DFT (r2SCAN) run on CaHfO (space group Cmcm) (remark: the magnetic order is undecided) finished: largest site-resolved magnetic moment = 0.07 Bohr magnetons, Js = 0.01 T, Fermi-level spin polarization magnitude = 12 %
r2SCAN+rVV10 run on NbCo2As3 (space group C2/m) finished: total magnetic moment per atom = 0.00 Bohr magnetons per atom
r2SCAN+rVV10 run on rhombohedral PbSnSe2 (01-18) (space group R-3m) finished: surface energy = 0.41 J/m²
DFT (r2SCAN) run on Mg3TiN3 (space group P63/mmc) finished: formation energy per atom = -0.97 eV/atom
DFT (r2SCAN) run on orthorhombic SrNbVO6 (space group Pna2_1) finished: calculated density = 4.68 g cm⁻³, crystal binding energy relative to isolated atoms = 6.27 eV/atom
DFT (r2SCAN) run on orthorhombic ordered Sc0.2In0.8N (space group Pmc2_1) finished: total magnetic moment per atom = 0.00 Bohr magnetons per atom
r2SCAN+U run on hexagonal LiAlMo4O8 (space group P6_3mc) finished: total magnetic moment per atom = 0.00 Bohr magnetons per atom
r2SCAN+U run on double perovskite Sr2MnMoO6 (space group P2_1/c) finished: total magnetic moment per atom = 0.00 Bohr magnetons per atom
DFT (r2SCAN) run on TaNiB (space group P-62m) finished: total magnetic moment per atom = 0.00 Bohr magnetons per atom
DFT (r2SCAN) run on LaTiVO6 (space group P4mm) finished: volume per atom = 12.4 Å3/atom
hybrid DFT (HSE06) run on orthorhombic K2CrMnH7 (space group Pca2_1) finished: computed band gap Eg = 2.46 eV
r2SCAN+U run on trigonal NaFeMoO5 (space group P3m1) finished: energy lowering from the most stable collinear to a spiral spin structure = 13.3 meV per magnetic atom, spin-spiral rotation angle per unit length = 362 ° per nm, modulation period of the spiral spin structure = 10 Å, angle away from parallel or antiparallel alignment for the spiral's nearest rotating spins = 60 °